Task: estimate the r2SCAN ΔSCF on r2SCAN+rVV10 geometries result for a C atom (in C3H6O2; bonded to 3 H and C) of reacted EtCOOH (turned into C4H9O2 (with CH3 from the slab, on Si)) on a-SiO2 (4.1 Si-CH3/nm²) (surface coverage 0.69 nm⁻²) (remark: its lab check passed, but had no case like this; one small patch, and a learned potential made the glass; other products may be lower).
Answer: EB(C 1s) (adsorbate-free surface E_vac = 0, calibrated to one experimental line) 289.81 eV